{"formula": "MoSi2", "sg": "I4/mmm", "case": "Mg on Si's site", "xc": "RPBE", "remark": "not checked against measurements", "defect formation energy relative to the lowest-energy Mg site at the Mo-rich limit where a native defect becomes spontaneous [eV]": 0.00, "defect formation energy relative to the lowest-energy Mg site at the Si-rich limit where a native defect becomes spontaneous [eV]": 2.61, "defect formation energy relative to the lowest-energy Mg site, with chemical potentials halfway between their extremes [eV]": 0.00}
{"formula": "cubic Al3Sc (scandium trialuminide)", "sg": "No. 221", "case": "Mg replacing Al", "xc": "PBEsol", "remark": "not checked against measurements", "defect formation energy relative to the lowest-energy Mg site at the Al-rich limit where a native defect becomes spontaneous [eV]": 0.84, "defect formation energy relative to the lowest-energy Mg site at the Sc-rich limit where a native defect becomes spontaneous [eV]": 0.00, "defect formation energy relative to the lowest-energy Mg site, with chemical potentials halfway between their extremes [eV]": 0.00}